Simulation summary

hexagonal lanthanum rhodium platinum phosphide (La2RhPtP2) in No. 187 was studied in r2SCAN, where its shear modulus of elasticity equals 44.0 GPa, its elastic modulus (E) equals 118 GPa, its Poisson's ratio σ equals 0.34, its calculated density equals 8.43 g/cm³, its bulk modulus −V(∂P/∂V) equals 119 GPa and its universal elastic anisotropy index equals 0.29.
Within r2SCAN, ThPd5Cu2 in I4/mmm is found to have an unscreened intraband plasma energy of 2.60 eV, a minimum Drude plasma frequency over polarization directions of 2.47 eV, an energy of the lowest-lying plasmon of 10.00 eV, a −ε′/ε″ (633 nm) of 0.01, an absorptance averaged over the solar spectrum in the opaque limit of 42 % and a luminous transmittance T_lum for a 10 nm thin film of 20 %.
Within r2SCAN, monoclinic SrCu(SeO3)2 in No. 15 is found to have an average Bader charge of Sr of 1.71 e, an average Bader charge of Cu of 1.17 e, an average Bader charge of Se of 2.03 e and an average Bader charge of O of -1.16 e.
Within r2SCAN+U, monoclinic calcium cobalt scandium oxide (Ca5Co2Sc2O12) in No. 5 is found to have a main component Vzz of the EFG tensor at Co of 12.9 ×10²¹ V/m², a Co-site field-gradient asymmetry parameter of 0.96, a Co quadrupolar coupling magnitude of 131 MHz and a maximum cobalt nuclear quadrupole resonance (NQR) frequency of 25.3 MHz.
RbVBP2O8(OH) in P21/c was studied in r2SCAN+U, where its 4p orbital population per Rb atom (occupied states) equals 6.0, its VBM-referenced center of mass of the occupied Rb 4p partial DOS equals -10.02 eV, its 3d orbital population per V atom (occupied states) equals 3.0, its VBM-referenced center of mass of the occupied V 3d partial DOS equals -2.27 eV, its 1s orbital population per H atom (occupied states) equals 0.3 and its VBM-referenced center of mass of the occupied H 1s partial DOS equals -8.60 eV.
orthorhombic Tl2(HF2)F in No. 71 was studied in r2SCAN+rVV10, where its calculated Eg equals 3.32 eV.
Within r2SCAN, tetragonal Ca2MnPd9 intermetallic in No. 123 is found to have a free-carrier plasma frequency of 3.99 eV, an rms electron group velocity at EF of 3.64 ×10⁵ m/s, a λ × ρ0 of 14.1 ×10⁻¹⁶ Ω m², a min. plasma freq. of 3.43 eV, an ωp,max of 4.24 eV and a product of resistivity and electron mean free path along the most favourable axis of 12.7 ×10⁻¹⁶ Ω m².
Within r2SCAN, NaBiO2 in C2/c is found to have an energy separation ΔE to the next valence band of 0.65 eV.
orthorhombic LaZn7 intermetallic in No. 71 was studied in r2SCAN, where its 5d orbital population per La atom (occupied states) equals 3.0, its centre of gravity of the occupied La 5d states with respect to the Fermi energy equals -1.97 eV, its 4f orbital population per La atom (occupied states) equals 0.2, its centre of gravity of the occupied La 4f states with respect to the Fermi energy equals -1.35 eV, its 3d orbital population per Zn atom (occupied states) equals 10 and its centre of gravity of the occupied Zn 3d states with respect to the Fermi energy equals -7.44 eV.
tetragonal La4Co intermetallic in No. 141 was studied in r2SCAN, where its Co quadrupolar coupling magnitude equals 117 MHz and its maximum cobalt nuclear quadrupole resonance (NQR) frequency equals 25.2 MHz.
Within r2SCAN, tetragonal FrNa3Li12Ge4O16 in No. 87 is found to have a first-neighbor distance r(Ge–O) of 1.75 Å, a first-neighbor distance r(Li–O) of 1.89 Å, a first-neighbor distance r(Na–O) of 2.54 Å and a first-neighbor distance r(Fr–O) of 3.01 Å.
Within r2SCAN, BaGaGe in P63/mmc is found to have a Ba 5d contribution to N(EF) in states per eV per Ba atom of 0.70, a Ga 4s contribution to N(EF) in states per eV per Ga atom of 0.034, a Ga 4p contribution to N(EF) in states per eV per Ga atom of 0.31, a Ge 4s contribution to N(EF) in states per eV per Ge atom of 0.026 and a Ge 4p contribution to N(EF) in states per eV per Ge atom of 0.22.
orthorhombic Ba2Zn3Sn intermetallic in No. 69 was studied in r2SCAN, where its wavelength at the reflectance minimum equals 510 nm and its reflectance at the dip equals 33 %.
Within r2SCAN, tetragonal silver antimonide (Ag5Sb4) in No. 139 is found to have a 4d orbital population per Ag atom (occupied states) of 9.8, a centre of gravity of the occupied Ag 4d states with respect to the Fermi energy of -5.03 eV, a 5s orbital population per Sb atom (occupied states) of 1.9, a centre of gravity of the occupied Sb 5s states with respect to the Fermi energy of -9.07 eV, a 5p orbital population per Sb atom (occupied states) of 3.5 and a centre of gravity of the occupied Sb 5p states with respect to the Fermi energy of -3.12 eV.
tetragonal zinc nickel oxide (ZnNi2O4) in No. 141 was studied in r2SCAN+U shifted to the HSE06 gap, where its n(0) equals 2.58, its high-frequency dielectric constant ε∞ equals 6.68, its 589 nm refractive index equals 3.47, its optical anisotropy Δn in the long-wavelength limit equals 0.278, its Δn(589 nm) equals 0.713 and its E_onset (direct absorption, α = 1/μm) equals 1.99 eV.
trigonal magnesium aluminum selenide (Mg2Al2Se5) in No. 164 was studied in r2SCAN + spin-orbit coupling, where its valence-band spin-splitting energy equals 0.00 meV, its valence-band spin-splitting strength αv equals 0.00 eV Å, its conduction-band spin splitting equals 0.00 meV and its SOC-induced spin-splitting parameter α (conduction band) equals 0.00 eV Å.